compound & functional & remark & log10 of the backward rate constant in s⁻¹ (300 °C, per site at unit coverages) \\
\hline
splitting of surface-bound SiBr into adsorbed bromine and silicon atoms on Mo(111) & harmonic transition-state theory on rev-vdW-DF2 & this method missed its lab check on barriers; no saddle, as the path falls straight to the products; a reactant or product has no intact minimum & 1.8 \\